Computed values

WC gives the (0001) surface of TaAlSi (space group P3212) (13.5 Å film) a DOS within ~0.2 eV of EF of 0.497 states/eV per atom.

rVV10+SOC gives a (001) slab of UTcC2 (space group Pnma) (5.5 Å thick film) a DOS within ~0.2 eV of EF of 1.539 states/eV per atom.

vdW-DF3-opt1 gives LaY2ScIn4 (space group R-3m) a DOS within ~0.2 eV of EF of 0.680 states/eV per atom.

vdW-DF3-opt1 predicts that a (11-20) slab of Mo3Ru2Ni (space group P-6m2) (8.2 Å thick film) has a DOS within ~0.2 eV of EF of 1.096 states/eV per atom.

HSE06 gives a (100) slab of LaPt2Zn2 (space group I4/mmm) (4.0 Å thick film) (remark: doubtful) a DOS within ~0.2 eV of EF of 0.294 states/eV per atom.

mBEEF gives a (100) slab of Rh2Pt (space group I4/mmm) (4.1 Å thick film) a DOS within ~0.2 eV of EF of 1.752 states/eV per atom.

PBEsol gives a (001) slab of Ti3Zn2O (space group P4132) (5.1 Å thick film) a DOS within ~0.2 eV of EF of 1.069 states/eV per atom.

r2SCAN+SOC gives SrMgHfPt2 (space group I-4m2) a DOS within ~0.2 eV of EF of 0.557 states/eV per atom.

r2SCAN+SOC gives a (100) slab of BaCuSi (space group P4/nmm) (4.2 Å thick film) (remark: doubtful) a DOS within ~0.2 eV of EF of 0.534 states/eV per atom.

vdW-DF3-opt1 predicts that Ta4Mo3 (space group C2/m) has a DOS within ~0.2 eV of EF of 0.692 states/eV per atom.

PBEsol gives Si2CGe (space group Fmm2) a DOS within ~0.2 eV of EF of 0.076 states/eV per atom.

mBEEF gives the (110) surface of Mg2TiAu3 (space group P4/mmm) (8.9 Å film) a DOS within ~0.2 eV of EF of 0.519 states/eV per atom and a maximum site-projected spin moment of 1.294 Bohr magnetons.